crystal & case & method & remark & result \\
\hline
one excess H2O in molecular or dissociated (2 OH) form in a-InGaZnO4 generated by melt quenching at 3 K/ps & at a site beside a void where it rests at charge 0 as two hydroxyls, with O bonded to Ga at 1.90 Å, In at 2.29 Å, and O bonded to Ga at 1.99 Å, Ga at 2.05 Å, Zn at 2.21 Å, Fermi level at the conduction band minimum, against water vapour & DD-PBE0 & a learned potential made the glass; not checked against measurements, and a related check on crystals missed; without dispersion; one site in one model & energy of formation for charge state 0 -0.85 eV \\
N_O in amorphous In-Ga-Zn-O (In:Ga:Zn = 1:2:1) & site-averaged, Fermi level at the conduction band minimum (n-type limit), ½N2 and ½O2 references & r2SCAN & a learned potential made the glass; not checked against measurements, and a related check on crystals missed & energy of formation for charge state +1 5.42 eV; energy of formation for charge state -1 3.89 eV \\
CH3C(CH)NCHCHN* on Al/Ni-terminated NiAl(110) & - & optB88-vdW//rev-vdW-DF2 & the same calculation in rev-vdW-DF2 missed its lab check & ΔE_form with CH4, NH3 and H2 gases as the energy reference 5.47 eV \\
interstitial H near the interface of Si2N2O on Si(001) & 4.3 Å into the amorphous Si2N2O from interface 2, bonded to 1 N at charge +1, bonded to 2 Si at charge -1, Fermi level at the VBM of Si, against H2 molecules & HISS & one site in one model; its depth differs with its charge; not checked against measurements & formation energy for a defect charge of -1 2.37 eV \\
an O vacancy near the interface of amorphous HfO2 on amorphous InGaZnO4 & 6.4 Å into the amorphous InGaZnO4 from interface 1, at a site bonded to 1 Ga + 2 In + 1 Zn, Fermi level at the VBM of amorphous InGaZnO4, against O2 molecules & HISS & one site in one model; the defect moves or rebonds away from this site; not converged with the cell's size; a lower structure may be missing; not checked against measurements & formation energy for a defect charge of +2 -3.26 eV \\
Ta(N(CH3)2)2 adsorbed on N-terminated ε-TaN(10-11) & - & RPBE//rev-vdW-DF2 & the same calculation in rev-vdW-DF2 missed its lab check & formation energy w.r.t. Ta(s) + CH4(g) + NH3(g) + H2(g) 3.32 eV \\
F_O in amorphous In-Ga-Zn-O (In:Ga:Zn = 5:1:3) & site-averaged, Fermi level at the conduction band minimum (n-type limit), ½F2 and ½O2 references & HSE06 (relaxed in HSE06) & a learned potential made the glass; not checked against measurements; some sites trap no further electrons & energy of formation for charge state +1 -1.18 eV \\
F on O's site in amorphous In-Zn oxide (In:Zn = 1:5) & mean over sites, Fermi level at the conduction band minimum, against ½F2 and ½O2 & HSE06 (relaxed in HSE06) & a learned potential made the glass; not checked against measurements; some of its traps are shallow in r2SCAN, and may ionise in a larger cell & energy of formation for charge state -1 0.70 eV \\
surface-bound SiHCl on silicon-terminated tetragonal MoSi2(112) & - & r²SCAN+rVV10//rev-vdW-DF2 & the same calculation in rev-vdW-DF2 missed its lab check & ΔE_form with SiH4, HCl and H2 gases as the energy reference -1.57 eV \\
Al(CH3CH(CH3)O) adsorbed on Al-terminated γ-TiAl(110) & - & optB88-vdW//rev-vdW-DF2 & the same calculation in rev-vdW-DF2 missed its lab check & formation energy w.r.t. Al(s) + CH4(g) + H2O(g) + H2(g) 0.29 eV \\
cyclo-CCHCHCHCH adsorbed on the Al/Rh-terminated RhAl(110) surface & - & rev-vdW-DF2 & this method missed its lab check & E_f (vs. CH4(g), H2(g)) 5.82 eV \\
CH2NC(CH3)NC* on Co/Si-terminated CoSi(100) & - & r²SCAN+rVV10//rev-vdW-DF2 & the same calculation in rev-vdW-DF2 missed its lab check; the slab's lower magnetic state isn't used & ΔE_form with CH4, NH3 and H2 gases as the energy reference 5.65 eV \\